Calculated properties

HfV$_{2}$Mo$_{3}$Si$_{3}$ in Amm2, no. 38 | MACE-MPA-0 (machine-learned potential) | incompressibility 208 GPa
Pd$_{3}$NiCu$_{2}$ in P4/mmm, no. 123 | PET-OMat-S (machine-learned potential) | incompressibility 158 GPa